Calculated properties

Q: What does RPBE//rev-vdW-DF2 give for the reaction CH2CHC(CCH)CHC* → CHCHC(CCH)CHC* + H* on Ru(10-15) (remark: not checked against measurements)?
A: The reaction energy for separately adsorbed reactants and products is -0.04 eV.